Computed values

YMn2CmO3Se2 [C222] was studied in DFT-HSE06, where its formation energy equals -2.39 eV per atom.

KBe<sub>4</sub>P<sub>3</sub> [P4/mmm, no. 123] was studied in DFT-r2SCAN, where its formation energy equals -0.47 eV per atom.

TcN<sub>2</sub> [P2<sub>1</sub>/c, no. 14] was studied in DFT-r2SCAN, where its formation energy equals 0.09 eV per atom.

Within DFT-r2SCAN, ZnInHfN<sub>3</sub> [R-3m, no. 166] is found to have a formation energy of -0.70 eV per atom.

Within r2SCAN+rVV10, PtRh<sub>2</sub>Se<sub>5</sub> [P-1, no. 2] (without spin polarization) is found to have a formation energy of -0.40 eV per atom.

Within DFT-r2SCAN, Nb<sub>2</sub>Rh<sub>2</sub>B<sub>3</sub> [C2/m, no. 12] is found to have a formation energy of -0.64 eV per atom.

Within DFT-r2SCAN, SrCuS2O6 [P21/c] is found to have a formation energy of -1.77 eV per atom.

CuFe<sub>5</sub>N<sub>4</sub> [P-4m2, no. 115] was studied in DFT-r2SCAN, where its formation energy equals -0.07 eV per atom.